First-principles data

HSE06 run on BaMg2Sb2 (P-3m1, no. 164), XPS Mg 2p3/2 signal finished: EB measured from E_VBM = 49.90 eV
r2SCAN run on NaSm3GeS7 (P6_3, no. 173) (remark: signs depend on the cell's orientation) finished: 13 component of the linear electro-optic tensor r = 1.45 pm/V, 33 component of the linear electro-optic tensor r = -1.05 pm/V, 41 component of the linear electro-optic tensor r = -0.14 pm/V, 51 component of the linear electro-optic tensor r = -0.03 pm/V